DFT results

formula  symmetry  theory  remark  formation energy [eV/atom]
tetragonal Lu3ScIn4 intermetallic  I4/mmm, No. 139  DFT-r2SCAN  -  -0.5
orthorhombic tantalum molybdenum carbide (Ta3MoC4)  Pmmm, No. 47  DFT-r2SCAN  -  -0.5
cubic gold niobium fluoride (AuNbF6)  Fm-3m, No. 225  SevenNet-l3i5+D3(BJ) (machine-learned potential)  -  -2.3
AgCNSe  Pnnm  WC  doubtful: it includes the strain energy of another functional's geometry  0.5
monoclinic hafnium tin titanium selenide (HfSnTiSe6)  Cm, No. 8  DFT (LDA)  doubtful: it includes the strain energy of another functional's geometry  -0.9
NaGaSSe  I212121  DFT-PBEsol  -  -0.9
BaIn2Te4  I422  BEEF-vdW  -  -0.8
Ta2Ru6AlZn3  I4mm  DFT-r2SCAN  -  -0.3
tetragonal barium rhodium cobalt phosphide (BaRhCoP2)  I-4m2, No. 119  DFT-HSE06  -  -0.9
monoclinic In5P4Sb  Cm, No. 8  DFT-r2SCAN  -  -0.3
NbRuSb half-Heusler  -  DFT-r2SCAN  -  -0.5
Na2MoF5  P4/mmm  TPSS  not the ground state; doubtful: it includes the strain energy of another functional's geometry  -2.3
KLiMgTe2  I-4m2  DFT-r2SCAN  -  -1.2
LaHfIr2  P4/mmm  SG4  -  -0.7
orthorhombic HfRhPtAu intermetallic  Pmmm, No. 47  RPA@r²SCAN  -  -0.8
tetragonal K2NaOBr  P4/mmm, No. 123  GAM  -  -1.3
monoclinic magnesium mercury zinc sulfide (MgHgZnS3)  Cm, No. 8  DFT-PBEsol  -  -0.8
monoclinic indium aluminum arsenide (In2AlAs3)  Cm, No. 8  DFT-PBEsol  -  -0.1
tetragonal LaY2Au2Zn intermetallic  I4mm, No. 107  DFT-r2SCAN  -  -0.7
monoclinic potassium yttrium cobalt oxide (K2YCoO4)  Pm, No. 6  DFT-r2SCAN  -  -2.0
tetragonal Rh6ZnAgGa4 intermetallic  I4/mmm, No. 139  r²SCAN+SOC  -  -0.6
trigonal Cd3Be3S5Te  P3m1, No. 156  WC  doubtful: it includes the strain energy of another functional's geometry  -0.6
orthorhombic palladium diantimonide  Pnnm, No. 58  DFT-r2SCAN  -  -0.3
Nb4Co4Ga2BiSb  I-4  DFT-HSE06  -  -0.2